Calculated properties

With LDA, we obtain for In_Ti in cubic Laves phase TiCo2 (1/8 substitution) (remark: doubtful: it includes the strain energy of another functional's geometry) a substitution energy of 1.0 eV.
Calculations on Pb substituting for Sn (next to 6 Se) in TaSn2SSe5 (space group P3m1) (1 in 8) with HSE06+D3(BJ) (remark: doubtful: it includes the strain energy of another functional's geometry) yield a substitution energy of 1.4 eV.
Calculations on Cl substituting for P in SrScP (space group P4/nmm) (1 in 8) with HSE yield a substitution energy of 0.9 eV.
With LDA, we obtain for the (100) surface of MgInAl (space group P4/nmm) (9.3 Å film) (remark: doubtful: it includes the strain energy of another functional's geometry) a surface energy γ of 0.7 J m⁻².
With PBEsol+DMFT, we obtain for Al_Si in Co4 Mn3 Si1 (space group I4/mmm, #139) (1/4 substitution) a maximum PM-phase persistent d-shell moment of 3.348 Bohr magnetons and a max. instantaneous d moment of 3.550 Bohr magnetons.
With LDA+U, we obtain for a (10-10) slab of SrNiO3 (strontium nickelate) (space group P6_3mc, #186) (13.9 Å thick film) (remark: doubtful: it includes the strain energy of another functional's geometry) a surface energy γ of 0.9 J m⁻².
With MACE-MPA-0 (machine-learned potential), we obtain for Au1 Ni1 (space group P4/nmm, #129) a mean atomic volume of 15 Å³/atom.
With r²SCAN, we obtain for a neutral Au vacancy (next to 12 Au) in VAu4 (space group Fmmm) (30-atom cell, V-rich) a formation energy E_f of 0.4 eV.